Within DFT-r2SCAN, a B interstitial (B(i)) in weberite-type TaLa3O7 is found to have an interstitial boron binding energy of -3.25 eV, a change in cell volume induced by one extra boron atom of 23.8 Å^3 and a change in total magnetization of the cell upon insertion of one B atom of 1 μB. Interstitial B in Sc2CuGa8 (space group P4/mmm) was studied in DFT-r2SCAN, where its interstitial boron binding energy equals -1.77 eV, its change in cell volume induced by one extra boron atom equals 17.0 Å^3 and its change in total magnetization of the cell upon insertion of one B atom equals 0.00 μB. A B interstitial (B(i)) in Hf5Si3N (space group P63/mcm) was studied in DFT-r2SCAN, where its interstitial boron binding energy equals -1.77 eV, its change in cell volume induced by one extra boron atom equals 8.1 Å^3 and its change in total magnetization of the cell upon insertion of one B atom equals 0.00 μB. Within DFT-r2SCAN, a B interstitial (B(i)) in ordered Zr0.5Ti0.5N (space group R-3m) is found to have an interstitial boron binding energy of -4.14 eV, a change in cell volume induced by one extra boron atom of 8.6 Å^3 and a change in total magnetization of the cell upon insertion of one B atom of 0.00 μB. A B interstitial (B(i)) in MnCuAs (copper manganese arsenide) (space group Pnma) was studied in DFT-r2SCAN (remark: may include the filling of a band), where its interstitial boron binding energy equals -3.13 eV. Within DFT-r2SCAN, a B interstitial (B(i)) in Mo3C2 (space group R-3c) is found to have an interstitial boron binding energy of -0.33 eV, a change in cell volume induced by one extra boron atom of 4.7 Å^3 and a change in total magnetization of the cell upon insertion of one B atom of 0.00 μB. A B interstitial (B(i)) in CrB-type scandium monosilicide (space group Cmcm) was studied in DFT-r2SCAN, where its interstitial boron binding energy equals -1.50 eV, its change in cell volume induced by one extra boron atom equals 6.7 Å^3 and its change in total magnetization of the cell upon insertion of one B atom equals 0.00 μB. A B interstitial (B(i)) in HfSc4N4 (space group R-3m) was studied in DFT-r2SCAN, where its interstitial boron binding energy equals 0.87 eV, its change in cell volume induced by one extra boron atom equals 5.5 Å^3 and its change in total magnetization of the cell upon insertion of one B atom equals 0.00 μB. A B interstitial (B(i)) in beta1-trinickel silicide was studied in DFT-r2SCAN, where its interstitial boron binding energy equals -0.98 eV, its change in cell volume induced by one extra boron atom equals 9.8 Å^3 and its change in total magnetization of the cell upon insertion of one B atom equals 0.00 μB. A B interstitial (B(i)) in Fe5Ge (space group P-3m1) was studied in DFT-r2SCAN, where its interstitial boron binding energy equals -1.19 eV, its change in cell volume induced by one extra boron atom equals 7.3 Å^3 and its change in total magnetization of the cell upon insertion of one B atom equals -1.5 μB.